Simulation summary

GGA-PBEsol run on Ni3GaN [Pm-3m] finished: near-Fermi-level density of states (DOS, window half-width ≈ 0.2 eV) = 0.383 states/eV per atom
revPBE run on gold(I) chloride (AuCl) [Fm-3m] finished: near-Fermi-level density of states (DOS, window half-width ≈ 0.2 eV) = 0.203 states/eV per atom, average Fermi velocity = 3.043 10⁵ m/s
r²SCAN run on zirconium diselenide (ZrSe2), freestanding sheet, keeping the TiSe2 lattice finished: near-Fermi-level density of states (DOS, window half-width ≈ 0.2 eV) = 0.244 states/eV per atom
revTPSS run on SiSn [R3m] finished: near-Fermi-level density of states (DOS, window half-width ≈ 0.2 eV) = 0.109 states/eV per atom
rev-vdW-DF2 run on CeYAl4 [F-43m] (remark: doubtful) finished: near-Fermi-level density of states (DOS, window half-width ≈ 0.2 eV) = 1.249 states/eV per atom
GGA-PBEsol run on ZrGa3 [Pm-3m] (remark: doubtful) finished: near-Fermi-level density of states (DOS, window half-width ≈ 0.2 eV) = 0.479 states/eV per atom, average Fermi velocity = 7.052 10⁵ m/s
LDA run on FeNiZnPb [P4mm], on the lattice of FeNiHgPb finished: near-Fermi-level density of states (DOS, window half-width ≈ 0.2 eV) = 0.971 states/eV per atom, average Fermi velocity = 2.255 10⁵ m/s, spin polarization near the Fermi level = -60.92 %, maximum local spin moment = 2.898 μB
GGA-PBE run on In2V2O3S3 [C2], +1.6% (001) biaxial strain, out-of-plane dimension fixed finished: near-Fermi-level density of states (DOS, window half-width ≈ 0.2 eV) = 0.416 states/eV per atom, spin polarization near the Fermi level = 85.40 %, maximum local spin moment = 1.397 μB, strain-induced change in total energy = 5.254 meV per atom, direction-averaged in-plane stress σ_ip (positive for tension) = 3.005 GPa
SCAN run on CoCu2Al3 [Fmm2], at 10 GPa finished: near-Fermi-level density of states (DOS, window half-width ≈ 0.2 eV) = 0.379 states/eV per atom
PW91 run on CoPd2Si6 [I4/mmm], keeping the CoNi2Si6 lattice finished: near-Fermi-level density of states (DOS, window half-width ≈ 0.2 eV) = 0.111 states/eV per atom
LDA run on AuCuSn2 [Imm2], +1.5% biaxial strain in the (100) plane finished: near-Fermi-level density of states (DOS, window half-width ≈ 0.2 eV) = 0.349 states/eV per atom
r²SCAN run on ReWSe4 [P-6m2] finished: near-Fermi-level density of states (DOS, window half-width ≈ 0.2 eV) = 0.367 states/eV per atom, spin polarization near the Fermi level = 74.87 %, maximum local spin moment = 0.884 μB
SCAN run on RuNiGe4 [R-3m], ε_biax = +2% in the (10-10) plane finished: near-Fermi-level density of states (DOS, window half-width ≈ 0.2 eV) = 0.468 states/eV per atom
LDA run on AlB2-type scandium diboride, uniaxial [11-20] strain of +1% finished: near-Fermi-level density of states (DOS, window half-width ≈ 0.2 eV) = 0.309 states/eV per atom, average Fermi velocity = 5.956 10⁵ m/s
GGA-PBE run on NiAgSnSb [Pmn21] finished: near-Fermi-level density of states (DOS, window half-width ≈ 0.2 eV) = 0.527 states/eV per atom
GGA-PBE run on Hf3AlN [Cmcm] finished: near-Fermi-level density of states (DOS, window half-width ≈ 0.2 eV) = 0.482 states/eV per atom